Computed values

r2SCAN+rVV10 predicts that Ba3Tl2O in Cmcm has a density of 6.43 g/cm³, an energy above competing phases of 78 meV/atom, a cohesive energy of 3.61 eV/atom and a states at Fermi level of 0.15 per eV per atom.
r2SCAN+rVV10 gives Ag2MgSnS4 in Pc a density of 4.28 g/cm³, an energy above competing phases of 27 meV/atom and a cohesive energy of 3.64 eV/atom.
r2SCAN predicts that V5Se4 in I4/m (no spin) has a density of 6.61 g/cm³, a cohesive energy of 4.45 eV/atom and a states at Fermi level of 0.726 per eV per atom.
r2SCAN predicts that L11 PtCu has a density of 15.79 g/cm³, an energy above competing phases of -25 meV/atom, a cohesive energy of 4.96 eV/atom and a states at Fermi level of 0.38 per eV per atom. As measured, PtCu (hongshiite, R-3m) has a density of 15.63 g/cm³.
r2SCAN gives SrCa2WN4 in Pbca a density of 5.08 g/cm³, an energy above competing phases of -7 meV/atom and a cohesive energy of 5.39 eV/atom.
r2SCAN+rVV10 gives K2GeSe4 in P21/c a density of 3.73 g/cm³, an energy above competing phases of -19 meV/atom and a cohesive energy of 3.27 eV/atom. In experiments on K2GeSe4 (monoclinic), the density is 3.65 g/cm³ (X-ray density).
r2SCAN gives Cu3SbS3 in P212121 a density of 5.06 g/cm³, an energy above competing phases of 39 meV/atom and a cohesive energy of 3.57 eV/atom. As measured, Cu3SbS3 (skinnerite, P21/c) has a density of 5.1 g/cm³ (calculated from X-ray cell).
r2SCAN+rVV10 gives Cd4Te2SeS in I-4 a density of 5.57 g/cm³, an energy above competing phases of 14 meV/atom and a cohesive energy of 2.64 eV/atom.
r2SCAN predicts that MgTa2O6 in P42/mnm has a density of 7.82 g/cm³, an energy above competing phases of -43 meV/atom and a cohesive energy of 6.96 eV/atom.
r2SCAN gives Sc2OsZn in Fm-3m a density of 8.35 g/cm³, an energy above competing phases of 24 meV/atom, a cohesive energy of 4.89 eV/atom and a states at Fermi level of 0.45 per eV per atom.
r2SCAN+rVV10 predicts that CsSmCdSe3 in Cmcm has a density of 5.50 g/cm³ and an energy above competing phases of -10 meV/atom. Experimentally, it has a density of 5.529 g/cm³ (orthorhombic, 153 K, calculated from X-ray cell).
r2SCAN+rVV10 gives La3AsTe3 in P21/m a density of 5.66 g/cm³, an energy above competing phases of 112 meV/atom and a cohesive energy of 5.08 eV/atom.
r2SCAN+rVV10 predicts that InTa2Se4 in P63/mmc has a density of 8.54 g/cm³, an energy above competing phases of 5 meV/atom, a cohesive energy of 5.13 eV/atom and a states at Fermi level of 0.38 per eV per atom.
LDA predicts that Hf2AlN MAX phase has a density of 10.98 g/cm³, an energy above competing phases of 6 meV/atom and a states at Fermi level of 0.33 per eV per atom.
r2SCAN gives Fe3Pd8 in I4/mmm a density of 10.76 g/cm³, an energy above competing phases of 16 meV/atom, a cohesive energy of 4.40 eV/atom and a states at Fermi level of 0.60 per eV per atom.
r2SCAN predicts that Li2PrGe2 in I4/mmm has a density of 4.99 g/cm³, an energy above competing phases of 8 meV/atom and a states at Fermi level of 0.24 per eV per atom.